DFT results

With r²SCAN+rVV10, we obtain for the band of the antisymmetric C-H stretch of CH3 bonded to Si (mixed with the antisymmetric C-H stretch of CH3 bonded to N; 5 modes per cell) at the reacting site after the step O-H* + SiMe2(NMe2)2 → O-SiMe2(NMe2)* + HNMe2 on hydroxylated (-111)-oriented monoclinic HfO2 surface with 2.3 × 10¹⁴ terminal and 2.3 × 10¹⁴ bridging OH per cm² (A_cell = 1.3 nm²) (remark: such values missed their lab check in r2SCAN+rVV10; the product may have lower forms) an intensity-weighted average harmonic wavenumber of 3085 cm⁻¹, a band position with Morse anharmonic correction of 2958 cm⁻¹ and a harmonic frequency with H replaced by D of 2281 cm⁻¹.

Calculations on the band of the rock of GeH3 bonded to Si (mixed with the rock of GeH3 bonded to Ge; motion of the slab's own bonds; 2 modes per cell) at the reacting site after the step Ge2H6(g) → GeH3* + GeH3* (at neighbouring atoms of two dimers in one row (bare Si and bare Ge)) on otherwise hydrogen-saturated 2×1 silicon (001) surface (A_cell = 2.4 nm²) with r²SCAN+rVV10 (remark: the product may have lower forms) yield an intensity-weighted average harmonic wavenumber of 469 cm⁻¹.

With GGA-PBEsol, we obtain for the band of the rock of CH3 bonded to Si (mixed with the antisymmetric Si-C stretch of CH3 bonded to Si; the 2nd highest in wavenumber of 3 such; 2 modes per cell) at the reacting site after the step O-H* + SiMe3Cl → O-SiMe3* + HCl on amorphous SiO2 surface with 4.1 OH groups per nm² (A_cell = 1.5 nm²) (remark: such values missed their lab check in r2SCAN+rVV10; one small patch, and a learned potential made the glass; the product may have lower forms) an intensity-weighted average harmonic wavenumber of 734 cm⁻¹.

With r²SCAN+rVV10, we obtain for the band of the antisymmetric C-H stretch of CH3 bonded to Si (the higher in wavenumber of 2 such; 3 modes per cell) at the reacting site after the step SiMe3(NMe2) → SiMe3* + NMe2* on bare α-Al2O3(0001) slab (A_cell = 1.4 nm²) (remark: such values missed their lab check in r2SCAN+rVV10; the product may have lower forms) an intensity-weighted average harmonic wavenumber of 3151 cm⁻¹, a band position with Morse anharmonic correction of 3024 cm⁻¹ and a harmonic frequency with H replaced by D of 2329 cm⁻¹.

With ωB97X-D3(BJ), we obtain for gaseous WSF2 (name: difluorosulfidotungsten) a harmonic vibrational frequency of mode 1 of 6 (ascending order) of 129 cm⁻¹, a harmonic vibrational frequency of mode 2 of 6 (ascending order) of 173 cm⁻¹, a harmonic vibrational frequency of mode 3 of 6 (ascending order) of 186 cm⁻¹, a harmonic vibrational frequency of mode 4 of 6 (ascending order) of 616 cm⁻¹, a harmonic vibrational frequency of mode 5 of 6 (ascending order) of 669 cm⁻¹ and a harmonic vibrational frequency of mode 6 of 6 (ascending order) of 723 cm⁻¹.

With rev-vdW-DF2, we obtain for the band of the N-C stretch of CH3 bonded to N (mixed with the C-C stretch of CH3 bonded to C; the 2nd highest in wavenumber of 3 such; one mode per cell) at the reacting site after the step N-H* + Hf(NEtMe)4 → N-Hf(NEtMe)3* + HNEtMe on AlN(10-10) with all Al on-top sites singly occupied by NH2 and all N on-top sites by H (A_cell = 0.9 nm²) (remark: the product may have lower forms) a harmonic frequency of 1024 cm⁻¹.

Calculations on the B_i defect in zinc blende Si0.5Ge0.5 (F-43m) (an ordered alloy, charge +1, C3v symmetry, local vibrational mode: the highest of 3 found about its light atoms) with HSE06 at r²SCAN's lattice (remark: the structure may be metastable in r2SCAN; further local modes may be missing) yield a vibrational wavenumber in the harmonic approximation using a cell with 64 sites and a single k point of 727 cm⁻¹.

With rev-vdW-DF2, we obtain for the band of the symmetric N-H stretch of weakly hydrogen-bonded NH2 bonded to Si (one mode per cell) at the reacting site after the step N-H* + SiMe2(NMe2)2 → N-SiMe2(NMe2)* + HNMe2 on β-phase Si3N4 (0001) surface with areal densities of 6.0 NH2/nm² and 6.0 NH/nm² (A_cell = 1.5 nm²) (remark: such values missed their lab check in r2SCAN+rVV10; the product may have lower forms) a harmonic frequency of 3353 cm⁻¹.

With HSE06 at r²SCAN's lattice, we obtain for Si on Ga's site in InGaZnO4 (P2/m) (Ga and Zn ordered in rows, charge +1, Cs symmetry, local vibrational mode: the highest of 4, mainly a stretch of O-Si) (remark: its lab check passed, but had no case like this) a harmonic vibrational frequency of 906 cm⁻¹.

Calculations on gaseous SiFClBr (name: bromochlorofluorosilyl radical) with ωB97X-D3(BJ) yield a harmonic vibrational frequency of mode 1 of 6 (ascending order) of 142 cm⁻¹, a harmonic vibrational frequency of mode 2 of 6 (ascending order) of 210 cm⁻¹, a harmonic vibrational frequency of mode 3 of 6 (ascending order) of 273 cm⁻¹, a harmonic vibrational frequency of mode 4 of 6 (ascending order) of 442 cm⁻¹, a harmonic vibrational frequency of mode 5 of 6 (ascending order) of 581 cm⁻¹ and a harmonic vibrational frequency of mode 6 of 6 (ascending order) of 899 cm⁻¹.

Calculations on a gain peak (mostly the Ge-H stretch of GeH bonded to three Ge) in the infrared difference spectrum (after less before, reacting groups only, field normal to the surface, 20 cm-1 line width) of the step Ge-H* + MoO2Cl2 → Ge-MoO2Cl* + HCl on H-saturated Ge(100)-2×1 (two H per dimer, one on each Ge) (A_cell = 1.3 nm²) with r²SCAN+rVV10 (remark: the product may have lower forms) yield a harmonic frequency of 2089 cm⁻¹.

Calculations on the band of the Si-H stretch of SiH bonded to three C (the higher in wavenumber of 2 such; 2 modes per cell) at the reacting site after the step SiH4(g) → SiH3* + H* (at two bonded surface atoms (bare Si and bare C)) on otherwise H-saturated 4H-SiC(11-20) surface (A_cell = 1.1 nm²) with GGA-PBEsol (remark: the product may have lower forms) yield an intensity-weighted average harmonic wavenumber of 2133 cm⁻¹.

Calculations on the N_O-Na_Mg complex in B1 MgO (charge +3, C1 symmetry, local vibrational mode: the highest of 3) with RPBE at r²SCAN's lattice (remark: its lab check passed, but had no case like this) yield a harmonic vibrational frequency of 937 cm⁻¹.

With ωB97X-D3(BJ), we obtain for gaseous PbBr3⁺ (singlet, rearranged, cation of: lead tribromide) a harmonic vibrational frequency of mode 1 of 6 (ascending order) of 41 cm⁻¹, a harmonic vibrational frequency of mode 2 of 6 (ascending order) of 49 cm⁻¹, a harmonic vibrational frequency of mode 3 of 6 (ascending order) of 82 cm⁻¹, a harmonic vibrational frequency of mode 4 of 6 (ascending order) of 104 cm⁻¹, a harmonic vibrational frequency of mode 5 of 6 (ascending order) of 261 cm⁻¹ and a harmonic vibrational frequency of mode 6 of 6 (ascending order) of 346 cm⁻¹.